Task: estimate the MACE-MPA-0 (machine-learned potential) result for MoAu₈ (space group No. 139) (remark: doubtful: it relaxed to a cell whose proportions differ from the given one's by over 8%).
Answer: single-crystal elastic constant C44 38.52 GPa, polycrystalline Poisson's ratio ν (Hill average) 0.410, longitudinal wave velocity of the polycrystalline aggregate 3.152 km s⁻¹, transverse sound velocity vt of the polycrystalline aggregate 1.230 km s⁻¹ and Debye characteristic temperature from elastic data 158.9 K

Task: estimate the PET-OMat-S (machine-learned potential) result for Mg₂PdAl (space group No. 194).
Answer: arithmetic mean of the Voigt and Reuss shear moduli 42.99 GPa, E_VRH 108.4 GPa, single-crystal elastic constant C11 146.3 GPa, single-crystal elastic constant C12 64.40 GPa, single-crystal elastic constant C13 39.14 GPa and single-crystal elastic constant C33 113.6 GPa

Q: What does PET-MAD-S 1.6 (machine-learned potential) give for Mg₅Ag₃ (space group No. 65)?
A: The formation energy per atom is -0.2 eV per atom.

Task: estimate the WC result for TaCo₄Au (space group No. 216) (ferromagnetic).
Answer: density of electronic states g(E) within roughly 0.2 eV on either side of the Fermi level 1.455 states/eV per atom, spin polarization P close to the Fermi level -59.44 % and largest local spin magnetic moment μ_spin 0.800 μB

Q: What does mTASK give for C₆H₄ClNO (space group No. 4) (ε_biax = -1% in the (100) plane) (remark: doubtful)?
A: The hole effective mass (harmonic mean over directions) is 3.760 mₑ.

Q: What does HSE06+D3(BJ) give for ZrSHCl (space group R3m)?
A: The calculated minimum direct energy gap is 3.162 eV and the hole effective mass (harmonic mean over directions) is 0.834 mₑ.

Task: estimate the r²SCAN result for RuZr₅N₅ (space group No. 12).
Answer: density of electronic states g(E) within roughly 0.4 eV on either side of the Fermi level 0.524 states/eV per atom

Q: What does PBEsol give for HfMnCoRh (space group F-43m) (+1% uniaxial strain along [001])?
A: The mean atomic volume is 14 Å³/atom.